{"compound": "Si(110) covered by 1 ML H (one per top Si atom)", "system": "etch step (*Si)(*SiH)2SiI + I(g) → (*SiH)2SiI2 + *Si• (I• breaking the Si-Si back bond), surface unit cell of 1.25 nm²", "method": "transition-state theory on HSE06-D3(BJ)//r2SCAN+rVV10", "remark": "this method missed its lab check on barriers; semilocal DFT tends to lower or remove radicals' barriers; without the halogen atom's spin-orbit coupling", "log10 of the rate of crossing the barrier in s⁻¹ (from the gas at 1 Torr, per free site, 250 °C)": 2.4, "log10 of the rate of crossing the barrier in s⁻¹ (from the gas at 1 Torr, per free site, 600 °C)": 3.2}
{"compound": "α-cristobalite SiO2(101) with 4.9 F per nm²", "system": "ligand transfer F* + B(CH3)3 → CH3* + BF(CH3)2, which hands CH3 to a top Si atom (originally bonded to 3 O and 1 F), 1.63 nm² cell", "method": "transition-state theory on RPBE//r2SCAN+rVV10", "remark": "r2SCAN+rVV10 missed its lab check on barriers", "log10 of the rate of crossing the barrier in s⁻¹ (from the gas at 1 Torr, per free site, 150 °C)": -28.9, "log10 of the rate of crossing the barrier in s⁻¹ (from the gas at 1 Torr, per free site, 250 °C)": -23.5, "log10 of the rate of crossing the barrier in s⁻¹ (from the gas at 1 Torr, per free site, 350 °C)": -19.9}
{"compound": "otherwise H-saturated Ge(001)(2×1)", "system": "reaction AsCl3(g) → AsCl2* + Cl* (dissociative adsorption) at the two atoms of one dimer (bare Ge and bare Ge), surface cell area 2.56 nm²", "method": "transition-state theory on RPBE//r2SCAN+rVV10", "remark": "r2SCAN+rVV10 missed its lab check on barriers; a barrierless path may exist", "log10 of the rate of crossing the barrier in s⁻¹ (from the gas at 1 Torr, per free site, 300 °C)": -0.3, "log10 of the rate of crossing the barrier in s⁻¹ (from the gas at 1 Torr, per free site, 400 °C)": -0.1, "log10 of the rate of crossing the barrier in s⁻¹ (from the gas at 1 Torr, per free site, 500 °C)": 0.1}